{"formula": "reaction Al(CH3CH(CH2)CH3)(EtCp)* → Al(EtCp)* + CH3CH(CH2)CH3* on Al/Ni-terminated NiAl(110)", "xc": "optB88-vdW//rev-vdW-DF2", "remark": "this method puts whole depositions too far uphill", "reaction energy (each species adsorbed separately) [eV]": 0.02}
{"formula": "InGaZnO4 (amorphous)", "case": "Ga atom (neighbours O at 1.82, 1.85, 1.86 and 1.93 Å; nearest metal Zn at 2.88 Å; 4.16 Å from the defect) at an O vacancy (charge +1; the missing O was bonded to 2 In and 1 Ga; nearest metals Ga at 1.9 Å, In at 2.1 Å, In at 3.0 Å, Ga at 3.7 Å and Ga at 3.7 Å)", "xc": "r²SCAN", "remark": "not checked against measurements; a learned potential made the glass; it may ionize in a larger cell; this method's Ga and In couplings were 30 to 70% too small in two measured radicals; the isotropic part lacks core polarization; this form is never the stable one in HSE06", "isotropic ⁶⁹Ga hyperfine coupling [MHz]": 161, "principal ⁶⁹Ga hyperfine value (smallest in size) [MHz]": 156, "principal ⁶⁹Ga hyperfine value (middle in size) [MHz]": 157, "principal ⁶⁹Ga hyperfine value (largest in size) [MHz]": 170}
{"formula": "amorphous phase of SiO2", "case": "one CO molecule, in the ring of 7 Si and 7 O atoms forming one cell's bottleneck, centred 2.22 Å from the nearest atom of the undisturbed network, closest approach 2.55 Å (O to O)", "xc": "PBE0-D3(BJ) on r2SCAN+rVV10 geometries", "remark": "not checked against measurements; a learned potential made the glass", "barrier to permeation (highest point of the easiest path through the glass, relative to the free gas) [eV]": 0.70, "barrier to diffusion (highest point of the easiest path through the glass, relative to the lowest site) [eV]": 0.97}
{"formula": "C2H2 adsorbed on bare Si(100), with buckled dimers (p(2×2))", "case": "coverage 0.85 per nm², intact", "xc": "rev-vdW-DF2//r2SCAN+rVV10", "remark": "the same calculation in r2SCAN+rVV10 missed its lab check", "adsorption energy (negative if bound) [eV]": -2.77}
{"formula": "gaseous Ta(NtBu)(NEt2)2", "case": "name: (tert-butylimido)bis(diethylamido)tantalum", "xc": "binary-encounter-Bethe (BEB) theory on Hartree-Fock orbitals with an ωB97M-V threshold", "remark": "not checked against measurements; Hartree-Fock's electronic state may differ from DFT's", "total electron-impact ionization cross section at 50 eV [Å²]": 40.4, "total electron-impact ionization cross section at 70 eV [Å²]": 42.9, "total electron-impact ionization cross section at 100 eV [Å²]": 41.9, "total electron-impact ionization cross section at 200 eV [Å²]": 33.3, "total electron-impact ionization cross section at 500 eV [Å²]": 19.5, "total electron-impact ionization cross section at 1000 eV [Å²]": 11.8}
{"formula": "gas-phase reaction GaMe2F → GaMeF + Me", "xc": "ωB97M-V//PBE0-D3(BJ)", "remark": "not checked against measurements", "bond dissociation enthalpy at 298 K [kJ/mol]": 314.6, "Gibbs energy of reaction at 298 K and 1 bar [kJ/mol]": 269, "Gibbs energy of reaction at 500 K and 1 bar [kJ/mol]": 236, "Gibbs energy of reaction at 700 K and 1 bar [kJ/mol]": 204}
{"formula": "amorphous InZnO_x (In/Zn = 1/3)", "case": "Zn atom (bonded to 4 O; 3.57 Å from the defect) at an O vacancy holding one H (charge -1; as H on metal; the missing O was bonded to 1 In and 3 Zn; nearest metals Zn at 1.5 Å, Zn at 1.8 Å, In at 2.0 Å, Zn at 2.5 Å and Zn at 3.1 Å)", "xc": "r²SCAN", "remark": "such values missed their lab check; a learned potential made the glass; it may ionize in a larger cell; metals trap two of the electrons, and in HSE06 such forms are almost never as stable as charge +1", "quadrupole coupling C_Q of ⁶⁷Zn [MHz]": 15.6, "field-gradient asymmetry η": 0.53}
{"formula": "reaction SiH2Cl(a) → SiH2(a) + Cl(a) on δ-Ni2Si(100), Ni termination, b < a < c axis convention", "xc": "harmonic transition-state theory on rev-vdW-DF2", "remark": "this method missed its lab check on barriers", "log10 of the forward rate constant in s⁻¹ (200 °C)": 8.3, "log10 of the forward rate constant in s⁻¹ (300 °C)": 9.1, "log10 of the forward rate constant in s⁻¹ (400 °C)": 9.7, "log10 of the backward rate constant in s⁻¹ (300 °C, per site at unit coverages)": 10.5}
{"formula": "bare TiN(100)", "case": "reaction MoCl5 → MoCl4* + Cl* at a full inhibitor layer of butyltrihydroxysilane (bound by Si(nBu)(OH)3 → SiC4H11O3* + ½ H2; 5.6 per nm²), 1.78 nm² cell, gas at 10 Pa", "xc": "transition-state theory on rev-vdW-DF2//r2SCAN+rVV10", "remark": "not checked against measurements; a surface atom is drawn up, over an unknown barrier; from a constrained structure, not a true saddle; its electronic state is in doubt; the adsorbed precursor is ionized, so this holds only at about one per cell; the final products' energy is unknown; with estimated vibrations", "log10 of the net rate per site in s⁻¹, ignoring competing reactions (250 °C)": -50.2, "log10 of the net rate per site in s⁻¹, ignoring competing reactions (400 °C)": -39.5, "log10 of the net rate per site in s⁻¹, ignoring competing reactions (550 °C)": -32.7}
{"formula": "(110) surface of molybdenum with a 2×1 superstructure of oxygen in threefold hollows at half-monolayer coverage", "case": "Hf atom (bonded to 4 I, and to 2 O of the surface) of intact adsorbed HfI4, surface coverage 0.89 nm⁻²", "xc": "RPBE ΔSCF on r2SCAN+rVV10 geometries", "remark": "its lab check passed, but had no case like this; its calibration, in a metal, may not carry over; less sure for a transition metal in a compound", "core-level Hf 4f7/2 binding energy (from the Fermi level, calibrated to one measured line) [eV]": 15.95}
{"formula": "amorphous In-Ga oxide (In:Ga = 3:1)", "case": "O atom (bonded to 2 In and 1 Ga at 1.86 to 2.14 Å), defect-free, quenched sample 2", "xc": "r²SCAN", "remark": "such values missed their lab check; a learned potential made the glass", "quadrupole coupling C_Q of ¹⁷O [MHz]": 4.57, "field-gradient asymmetry η": 0.26}
{"formula": "the gas-phase dissociative ionization e⁻ + TaO2I → TaOI⁺ + O + 2 e⁻", "xc": "B2GP-PLYP-D3(BJ)//ωB97X-D3(BJ)", "remark": "not checked against measurements", "thermochemical threshold energy at 0 K [eV]": 14.70}
{"formula": "(01-12) surface of α-AlF3 at its pentacoordinate site", "case": "reaction Al* + 3 F* + 3 SiH4(g) → Al vacancy + AlH3(g) + 3 SiH3F(g) at a top Al atom (originally bonded to 5 F), 1.92 nm² slab cell", "xc": "HSE06-D3(BJ)//r2SCAN+rVV10", "remark": "r2SCAN+rVV10 missed its lab check on which materials etch", "overall reaction energy per atom removed [eV]": 7.05}
{"formula": "F-adsorbed InP(110) (θ = 16.3 F/nm², initially adsorbate-free surface)", "case": "1.47 nm² slab cell", "xc": "HSE06//r2SCAN+rVV10", "remark": "a rebuilt layer, which a real surface needn't reach; r2SCAN+rVV10 missed its lab check on level shifts", "highest occupied level of the slab's upper half (relative to vacuum) [eV]": -6.63, "lowest unoccupied level of the slab's upper half (relative to vacuum) [eV]": -4.39}
{"formula": "V_O at the 180° (100) DW in polar o-phase Hf0.5Zr0.5O2 (Pca2_1)", "case": "with the tetragonal pattern reversed and the polar layers in register, cations ordered in planes that alternate along c, charge +1, defect at (0.25, 0.75, 0.25) of the non-polar parent's cell, 3-fold O site, one defect per 51 Å² of wall", "xc": "HSE06 on r2SCAN+rVV10 geometries", "remark": "not checked against measurements; uncorrected for its images' field, which can attract the wall", "size of its energy difference between the two domains [eV]": 0.006}
{"formula": "tetragonal Hf2PdH2", "sg": "I4/mmm, No. 139", "case": "crystal structure from r2SCAN", "xc": "r²SCAN", "product ρλ of resistivity and mean free path (constant mean free path, along a) [×10⁻¹⁶ Ω m²]": 8.34, "product ρλ of resistivity and mean free path (constant mean free path, along c) [×10⁻¹⁶ Ω m²]": 8.62, "product ρλ of resistivity and mean free path (constant mean free path, from the conductivity's mean over directions) [×10⁻¹⁶ Ω m²]": 8.43}
{"formula": "4H-SiC", "case": "N–F complex (N_i–F_C), 4H polytype, charge +1, spin 1/2, on the hexagonal site of C, about Cs symmetry, nucleus: F with 1 Si at 1.62 Å, part of the defect, 1.96 Å from the atom with the most spin", "xc": "HSE", "remark": "a lower, rearranged state exists", "net spin on the atom (in its Voronoi cell) [electrons]": 0.085, "net s spin on the atom (in its PAW sphere) [electrons]": 0.006, "net p spin on the atom (in its PAW sphere) [electrons]": 0.074}
{"formula": "otherwise H-terminated Si(001)-(2×1)", "case": "reaction GeH3* + H* → GeH2* + H2(g) (elimination from an adsorbed fragment; the group's H leaves with the other site's H) at the two atoms of one dimer (Ge-GeH3 and Ge-H), in-plane supercell area 2.36 nm²", "xc": "HSE06-D3(BJ)//r2SCAN+rVV10", "remark": "not checked against measurements; may be too high, as the path was followed without spin; the path's product lies well above the lowest", "reverse barrier (from the adsorbed products) [eV]": 0.05, "overall barrier (largest rise from any state to a later one, desorption included) [eV]": 2.24}
{"formula": "the aqueous cleavage of the Si-N bond of Si(OH)2F-NHSiH3 (a cluster model of silicon nitride) by F⁻", "case": "3 further explicit waters, etchant at 1 mol/L, associative path", "xc": "ωB97M-V/SMD//B3LYP-D4", "remark": "this method missed its lab check; ωB97M-V's Si-N barriers are far below those from measured etch rates", "gas-phase electronic part of the Gibbs energy barrier at 25 °C [kJ/mol]": 98.3, "continuum solvation part of the Gibbs energy barrier at 25 °C [kJ/mol]": -33.4, "zero-point part of the Gibbs energy barrier at 25 °C [kJ/mol]": -9.5, "thermal enthalpy part of the Gibbs energy barrier at 25 °C [kJ/mol]": -3.9, "entropic (-TΔS) part of the Gibbs energy barrier at 25 °C [kJ/mol]": 7.9}
{"formula": "aqueous cleavage of the In-O bond of In(OH)2(H2O)-OGa(OH)2(H2O) (a cluster model of an oxide of In, Ga, Zn or Sn, such as IGZO or ITO) by HF with H3O⁺", "case": "pathway with the new ligand coordinating to the metal first, 3 additional explicit waters, preformed etchant complex at 1 mol/L", "xc": "PBE0-D3(BJ)/SMD//B3LYP-D4", "remark": "this method missed its lab check; the metal has fewer neighbors than in many solids, so may react far more easily than its film; the metal may hold too few waters; ωB97M-V's barriers on metals are below measured ones; forms with a further bridge, which can be much lower, were left out", "Gibbs energy barrier at 25 °C (largest rise from the reactants or any minimum reached first) [kJ/mol]": 46.6, "log10 of the Eyring rate per bond in s⁻¹ (25 °C, 1 mol/L of preassociated etchant)": 4.6}
{"formula": "a-Al2O3 (7.2 OH/nm²)", "case": "reaction [C2H3O2]* + Mo(MeCp)(CO)2(NO) → [C2H3O2]Mo(MeCp)(CO)(NO)* + CO (Mo(MeCp)(CO)2(NO) = dicarbonyl(methylcyclopentadienyl)(nitrosyl)molybdenum) at a full inhibitor layer of acetic acid (bound by AcOH + OH* → C2H3O2* + H2O; 5.4 per nm²), less one molecule per cell,, in-plane cell area 1.11 nm²", "xc": "r2SCAN+rVV10", "remark": "not checked against measurements; an unconfirmed saddle; one patch of a glass that a learned potential made; the reference layer relaxed to a lower form; the slab has a lower form", "transition-state energy (relative to the separated reactants) [eV]": 0.98, "activation barrier (from the adsorbed state) [eV]": 1.88}
{"formula": "Ga2O3 (amorphous)", "case": "O atom (bonded to 3 Ga; 3.17 Å from the defect) at an O vacancy holding two H (charge +2; as one H on metal and a hydroxyl; the missing O was bonded to 3 Ga; nearest metals Ga at 1.8 Å, Ga at 1.9 Å, Ga at 2.2 Å, Ga at 2.8 Å and Ga at 2.9 Å)", "xc": "HSE06 on r2SCAN geometries", "remark": "such values missed their lab check; a learned potential made the glass; the sign means little, as η is near 1", "quadrupole coupling C_Q of ¹⁷O [MHz]": 5.64}
{"formula": "tetragonal (P42/nmc) HfO2 with Y on 6.25% of the cation sites and compensating vacancies on 1.56% of the O sites", "case": "clamped to the polar phase's (001) plane at +3% biaxial strain, in its own lowest orientation, one quasi-random Hf30Y2O63 cell", "xc": "r²SCAN", "remark": "not checked against measurements; the tetragonal cell is distorted, and is tetragonal only on average", "mean optical permittivity": 4.46}
{"formula": "boron solute at the Σ7 CSL symmetric tilt boundary (321)[-111] in fcc rhodium", "case": "areal solute density 1/0.81 nm⁻²", "xc": "GGA-PBEsol", "remark": "the same calculation in r2SCAN missed its lab check", "segregation energy from an interstitial site in bulk Rh (negative if bound) (most stable site) [eV]": -1.30}